{"formula": "Bi2MnAlO6", "sg": "R3", "xc": "PBEsol", "net magnetic moment μ [μB/atom]": 0.40}
{"formula": "Ru11Ni", "sg": "P-6m2, No. 187", "xc": "PET-OMat-S (machine-learned potential)", "bulk modulus K [GPa]": 283}